Calculated properties

According to HSE06, Lu2NbVO8 [I-4m2, no. 119] has a median energy of optical excitations of 9.977 eV and an excess enthalpy over a mechanical mixture of I41/amd LuVO4 and I41/amd LuNbO4 of 0.642 meV/atom.

According to LDA, the (010) surface plane of TaNiGe [Pnma, no. 62] (d_slab = 5.6 Å) (remark: doubtful: it includes the strain energy of another functional's geometry) has a surface energy per unit area of 2.90 J m-2.

According to BLYP, a neutral missing indium atom (VIn) (site 1 of 2) in CsYIn2Cl6 [R3, no. 146] (30 atoms per supercell, pure elements as reference) (remark: doubtful: it includes the strain energy of another functional's geometry) has a ΔEf of 2.18 eV.

At the r2SCAN level, Ru substituting for Co in Fe6Co2PdNi3 [P2/m] (1 in 4) shows a DOS within ~0.4 eV of EF of 0.793 states/eV per atom, a near-EF spin polarization of -53.04 %, a total spin moment ms of the cell of 43.95 μB and a maximum atom-resolved spin moment of 2.904 μB.

According to r²SCAN+SOC, the (110) surface plane of LaYAgZn [F-43m, no. 216] (d_slab = 12.9 Å) has a work function of 3.14 eV.

At the HSE06 level, BaIrPtO6 [P312, no. 149] shows a lattice parameter a of 5.242 angstrom, a length of lattice vector c of 5.742 angstrom, a density ρ of 7.540 g/cm3, an average nearest-neighbor distance ⟨dNN⟩ of 2.016 angstrom and a shortest interatomic distance of 1.926 angstrom.

According to HSE06, Ta5Nb3Co [Imm2, no. 44] has a formation enthalpy of 0.05 eV per atom.

According to r²SCAN+rVV10, Co substituting for Li in LiSc2NbO6 [R3] (1 in 4) has a total spin moment ms of the cell of 2 μB and a maximum atom-resolved spin moment of 1.994 μB.